DFT results

| Formula | Symmetry | System | Functional | Remark | Result |
|---|---|---|---|---|---|
| FeCr₃Nb₂ | R-3m | - | MACE-MPA-0 (machine-learned potential) | - | elastic constant C44 66.89 GPa; Poisson's ratio (Hill average) 0.334; longitudinal speed of sound in a polycrystal 5.847 km/s; transverse speed of sound in a polycrystal 2.919 km/s; elastic Debye temperature 405.8 K |
| Re₂LaB₂ | I4/mmm | - | PET-OMat-S (machine-learned potential) | - | elastic constant C44 11.56 GPa; Poisson's ratio (Hill average) 0.334 |
| CoRuSi | P4/nmm | - | DFT (r2SCAN) | doubtful | elastic constant C44 103.8 GPa; Poisson's ratio (Hill average) 0.330; longitudinal speed of sound in a polycrystal 6.286 km/s; transverse speed of sound in a polycrystal 3.169 km/s; elastic Debye temperature 460.0 K |
| ZrBi₂BaO₆ | R3 | - | MACE-MPA-0+D3(BJ) (machine-learned potential) | - | elastic constant C44 27.93 GPa; Poisson's ratio (Hill average) 0.418; longitudinal speed of sound in a polycrystal 4.024 km/s; transverse speed of sound in a polycrystal 1.513 km/s; elastic Debye temperature 200.0 K |
| FeCuNaTeSe | P3m1 | - | PET-OMat-S (machine-learned potential) | - | elastic constant C44 14.64 GPa; Poisson's ratio (Hill average) 0.308; longitudinal speed of sound in a polycrystal 3.330 km/s; transverse speed of sound in a polycrystal 1.754 km/s; elastic Debye temperature 207.3 K |
| Au₃MnTi₄ | P4/mmm | - | MACE-MPA-0 (machine-learned potential) | - | elastic constant C44 47.26 GPa; Poisson's ratio (Hill average) 0.386; longitudinal speed of sound in a polycrystal 3.958 km/s; transverse speed of sound in a polycrystal 1.703 km/s; elastic Debye temperature 226.4 K |
| Mn2CrSi | I4/mmm | - | DFT-PBEsol | doubtful | elastic constant C44 109.1 GPa; Poisson's ratio (Hill average) 0.343; longitudinal speed of sound in a polycrystal 6.665 km/s; transverse speed of sound in a polycrystal 3.262 km/s; elastic Debye temperature 490.7 K |
| Al₄CoIr₂ | P4/mmm | in the unit cell of Cu₂CoAl₄ | MACE-MPA-0 (machine-learned potential) | - | elastic constant C44 99.52 GPa; Poisson's ratio (Hill average) 0.327; longitudinal speed of sound in a polycrystal 6.122 km/s; transverse speed of sound in a polycrystal 3.105 km/s; elastic Debye temperature 431.1 K |
| Y5AuIn4 | P4/mmm | - | PET-OMat-S (machine-learned potential) | - | elastic constant C44 41.57 GPa; Poisson's ratio (Hill average) 0.300; longitudinal speed of sound in a polycrystal 3.723 km/s; transverse speed of sound in a polycrystal 1.990 km/s; elastic Debye temperature 223.3 K |
| ScLaOSe₂ | P4/nmm | - | MACE-MPA-0 (machine-learned potential) | - | elastic constant C44 25.20 GPa; Poisson's ratio (Hill average) 0.297; longitudinal speed of sound in a polycrystal 4.724 km/s; transverse speed of sound in a polycrystal 2.539 km/s; elastic Debye temperature 300.0 K |
| CdFe₂Mn | P4/mmm | - | DFT (LDA) | doubtful | elastic constant C44 120.0 GPa; magnetocrystalline anisotropy (positive for an easy axis) -0.026 meV/atom; magnetocrystalline anisotropy per volume (positive for an easy axis) -0.334 MJ/m³; orbital moment of the most magnetic element 0.011 μB; Poisson's ratio (Hill average) 0.307 |
| Zn4SSe2Te | P-4m2 | - | MACE-MPA-0+D3(BJ) (machine-learned potential) | - | elastic constant C44 31.46 GPa; Poisson's ratio (Hill average) 0.337; longitudinal speed of sound in a polycrystal 4.169 km/s; transverse speed of sound in a polycrystal 2.066 km/s; elastic Debye temperature 241.9 K |